DFT results

Pd, (001)-oriented surface, 11.7 Å film / PBEsol / density of states within about 0.2 eV of the Fermi level 2.099 states/eV per atom
fluorite-type ScH2 (space group No. 225), (110)-oriented surface, 8.4 Å film / LDA / density of states within about 0.2 eV of the Fermi level 0.297 states/eV per atom
ε-Ti2N (space group No. 136), (001)-oriented surface, 9.1 Å film / WC / density of states within about 0.2 eV of the Fermi level 0.890 states/eV per atom
CuAl3 (space group R-3m), (11-20) surface, 5.7 Å film / PBEsol / density of states within about 0.2 eV of the Fermi level 0.409 states/eV per atom
ZrSeTe (space group P3m1) / PBE+SOC / density of states within about 0.2 eV of the Fermi level 0.274 states/eV per atom / mean Fermi velocity 4.168 10⁵ m/s
SrSi2 (space group I41/amd), (110) surface, 6.1 Å film / LDA / density of states within about 0.2 eV of the Fermi level 0.371 states/eV per atom
Al5Ga (space group No. 12), (100)-oriented surface, 12.0 Å film / PBE+rVV10L / density of states within about 0.2 eV of the Fermi level 0.402 states/eV per atom
AlIn (space group P4/mmm), (101) surface, 10.3 Å film / LDA / density of states within about 0.2 eV of the Fermi level 0.477 states/eV per atom